Simulation summary

HSE06 with spin-orbit coupling where it matters, averaged at 300 K, over all directions predicts that CuZn2AlSe4 [I-42m] has a direction-averaged hole mass from HSE06 of 0.80 m0.
HSE06 with spin-orbit coupling where it matters, averaged at 300 K, over all directions predicts that CuCd2GaTe4 [I-4] (carriers: holes) has a direction-averaged hole mass from HSE06 of 0.46 m0.